{"compound": "GaMoO4F", "space_group": "No. 129", "method": "DFT (r2SCAN)", "shortest Mo–O bond length [Å]": 1.76, "shortest Ga–O bond length [Å]": 1.93, "shortest Ga–F bond length [Å]": 1.94}
{"compound": "Ag8Si", "space_group": "No. 139", "method": "DFT (r2SCAN)", "d_NN(Ag–Ag) [Å]": 2.84, "shortest Ag–Si bond length [Å]": 2.86}
{"compound": "Rb6OI2Cl2", "space_group": "No. 12", "method": "r2SCAN+rVV10", "shortest Rb–O bond length [Å]": 2.74, "shortest Rb–Cl bond length [Å]": 3.24, "shortest Rb–I bond length [Å]": 3.62}
{"compound": "Sr3Mg2", "space_group": "No. 123", "method": "DFT (r2SCAN)", "shortest Sr–Mg bond length [Å]": 3.63, "d_NN(Sr–Sr) [Å]": 4.16}
{"compound": "CaScAu2", "space_group": "No. 123", "method": "DFT (r2SCAN)", "shortest Ca–Au bond length [Å]": 3.01, "shortest Sc–Au bond length [Å]": 3.01}
{"compound": "LaFe3Si2", "space_group": "No. 194", "method": "DFT (r2SCAN)", "shortest Fe–Si bond length [Å]": 2.35, "d_NN(Fe–Fe) [Å]": 2.49, "shortest La–Si bond length [Å]": 3.14}
{"compound": "Bi3Se4Br", "space_group": "No. 12", "method": "r2SCAN+rVV10", "shortest Bi–Se bond length [Å]": 2.72, "shortest Bi–Br bond length [Å]": 3.27}
{"compound": "FrK4F5", "space_group": "No. 12", "method": "DFT (r2SCAN)", "shortest K–F bond length [Å]": 2.59, "shortest Fr–F bond length [Å]": 2.92}